DFT results

crystal; space group; theory; result
HfTeO5; No. 15; HSE; theoretical least direct gap 4.07 eV
Cu2BeSnTe4; I-4; HSE; "theoretical least direct gap 0.96 eV; theoretical band gap with spin-orbit coupling 0.52 eV"